Computed values

TiN(100) (clean surface), surface Ti atom (bonded to 5 N, and to 2 C of the adsorbate; 0.1 Å below the adsorbate-free surface's top heavy atom) beside intact adsorbed C2H4, surface concentration Γ = 0.86 nm⁻²
functional: r2SCAN ΔSCF on r2SCAN+rVV10 geometries
remark: its lab check passed, but had no case like this; its calibration, in a metal, may not carry over
Ti 2p3/2 core-level binding energy relative to EF (calibrated against one experimental peak): 454.79 eV